Simulation summary

formula	space group	case	method	remark	bulk modulus [GPa]
Y2Sb	P4/nmm	-	r2SCAN	-	65
CoFe2YC	P4/mmm	-	PBEsol	doubtful: the cell is unstable against strain in DFT	192
NbHfCGe	P-3m1	-	PET-OMAD-S (machine-learned potential)	-	160
Mg4ZnS5	R3m	on the lattice of Mg4ZnSe5	PBEsol	-	31
In2Sr3O5Se	P4/mmm	-	PBEsol	-	85
Pb2ZnBeAs4	I-42m	-	MACE-MPA-0 (machine-learned potential)	-	59
Ni2Pt2Co3Fe3	P4mm	-	MACE-MPA-0 (machine-learned potential)	-	205
GaAlIn2S4	P1	-	PET-OMAD-S (machine-learned potential)	-	23
CaB2Se4	Cccm	on the lattice of CaB2S4	MACE-MPA-0 (machine-learned potential)	-	84
TiTa2CrN4	R3m	-	PET-OMat-S (machine-learned potential)	-	241
Cu3V4InO12	Im-3	-	PET-OMat-S (machine-learned potential)	-	202
Ni4Pt3Co	P4/mmm	-	EAM (force field)	-	194